{"compound": "MoTe4Br", "system": "V_Te (q = 0) center (site 1 of 4) in a sheet, 36-atom cell", "method": "GGA-PBE", "VBM depth below vacuum [eV]": 4.92}
{"compound": "zinc-blende AlAs", "space_group": "F-43m", "system": "neutral Al-on-As antisite, 32-atom cell, Al-rich", "method": "SevenNet-0 (machine-learned potential)", "formation enthalpy [eV]": 1.29}
{"compound": "wurtzite gallium antimonide", "space_group": "P6_3mc, #186", "system": "(10-10) face, 7.6 Å film", "method": "r²SCAN", "surface energy [J m⁻²]": 0.47}
{"compound": "TiVGe2", "space_group": "Imm2, #44", "system": "(100) face, 8.0 Å film", "method": "GGA-PBEsol", "vacuum work function [eV]": 3.96}
{"compound": "TaNb2P3", "space_group": "Cm, #8", "system": "V_Nb (q = 0) center (site 4 of 4), 36-atom cell", "method": "PBE0", "computed highest occupied to lowest unoccupied eigenvalue gap [eV]": 0.000}
{"compound": "Sc2S2Se", "space_group": "I-4m2, #119", "method": "r²SCAN", "remark": "doubtful: the cell is unstable against strain in DFT", "incompressibility [GPa]": 70}
{"compound": "AlBNSb", "space_group": "P3m1, #156", "system": "(11-20) face, 3.4 Å film", "method": "r²SCAN", "computed smallest direct gap [eV]": 2.027}
{"compound": "2H-MoTe2", "space_group": "P63/mmc", "system": "sheet, 3 layers", "method": "rev-vdW-DF2", "hole effective mass (harmonic mean over directions) [m₀]": 1.983}
{"compound": "BiSbS3", "space_group": "Cm, #8", "method": "r2SCAN+D3(BJ)", "volume [Å³ per atom]": 25.6}
{"compound": "RuRh3Al4", "space_group": "Im-3m", "method": "r²SCAN", "ΔEf [eV per atom]": -1.11}
{"compound": "Pt2Pd2GeSi", "space_group": "Cm", "system": "Sb substituting for Si (next to 4 Pd and 4 Pt), 1 in 6", "method": "LDA", "remark": "doubtful: it includes the strain energy of another functional's geometry", "substitution energy E_sub [eV]": 1.65}
{"compound": "α-germanium selenide", "system": "freestanding sheet, 2 layers", "method": "SCAN", "conduction-band effective mass [m₀]": 0.16}
{"compound": "Al2HfO5", "space_group": "Cmcm, #63", "method": "GGA-PBE", "computed band gap Eg [eV]": 5.31}
{"compound": "B2NP", "space_group": "R3m, #160", "method": "GGA-PBE", "incompressibility [GPa]": 213}
{"compound": "ScRu", "system": "(110)-oriented slab, about 9 Å thick", "method": "GGA-PBE", "vacuum work function [eV]": 3.98}
{"compound": "LiBiBa6N2", "space_group": "P-6m2, #187", "method": "AM05", "remark": "doubtful", "N(E) within ~0.4 eV of EF [states/eV per atom]": 0.557}